formula	system	functional	remark	result
Si-N cleavage reaction in the SiN_x wet etch by aqueous H₃PO₄ (model cluster Si(OH)₃-N(SiH₃)₂)	3 further explicit waters, etchant at 1 mol/L, associative path	ωB97M-V/SMD//B3LYP-D4	this method missed its lab check; ωB97M-V's Si-N barriers are far below those from measured etch rates	gas-phase electronic energy term in the Gibbs free energy barrier ΔG‡ at 25 °C -119.6 kJ mol⁻¹; continuum solvation component of the Gibbs free energy barrier at 25 °C 106.1 kJ mol⁻¹; ΔZPE term of the free-energy barrier ΔG‡ at 25 °C 20.2 kJ mol⁻¹; ΔH_therm contribution to ΔG‡(25 °C) -7.4 kJ mol⁻¹; −TΔ‡S (25 °C) 72.8 kJ mol⁻¹
AlHF₂ adsorbed on the Al/Ir-terminated IrAl(110) surface	-	optB88-vdW//rev-vdW-DF2	the same calculation in rev-vdW-DF2 missed its lab check on binding energies; a bond is so stretched that an adsorbate may be little more than its pieces	ΔG_ads (harmonic approximation, 200 °C, 10 Pa) -1.67 eV; ΔG_ads (harmonic approximation, 300 °C, 10 Pa) -1.41 eV; ΔG_ads (harmonic approximation, 400 °C, 10 Pa) -1.15 eV
amidine formation on Ru(10-15) via Me-amd(ad) + H₂O(ad) → HMe-amd(ad) + OH(ad)	HMe-amd: N,N'-dimethylacetamidine, Me-amd: N,N'-dimethylacetamidinate	harmonic transition-state theory on r2SCAN+rVV10//rev-vdW-DF2	the same calculation in rev-vdW-DF2 missed its lab check on barriers; no saddle, as the path falls straight to the products	log10 of the forward rate constant in site⁻¹ s⁻¹ at 200 °C and unit coverages 7.6; log10 of the forward rate constant in site⁻¹ s⁻¹ at 300 °C and unit coverages 8.2; log10 of the forward rate constant in site⁻¹ s⁻¹ at 400 °C and unit coverages 8.6; 300 °C reverse rate constant per site at unit coverages, log10(k/s⁻¹) 7.1
Si(001)-(2×1):H surface (termination intact outside the sites involved)	band of the wag of H bonded to B and Si (mixed with the motion of the slab's own bonds; twist of BH2 bonded to two Si; one mode per cell) at the reacting site after the step B2H6(g) → BH3* + BH3(g) (at the two atoms of one dimer (bare Si and bare Si)), 2.4 nm² cell	r2SCAN+rVV10	the product may have lower forms; less sure, as it couples to atoms that were held	weight of the assigned motion in the band 41 %